DFT results

| Crystal | System | Method | Remark | ΔEr averaged over coverage from 0 to this value [eV] | Mean reaction energy between 5.7 nm⁻² and this coverage [eV] |
|---|---|---|---|---|---|
| bare m-HfO2(001) + 8.5 HBr(ads)/nm² in a rearranged geometry | reaction HBr(g) → HBr(surface, split or whole), in-plane supercell area: 1.05 nm2 | RPBE//r2SCAN+rVV10 | not checked against measurements; a rebuilt layer, which a real surface needn't reach | -0.76 | -0.47 |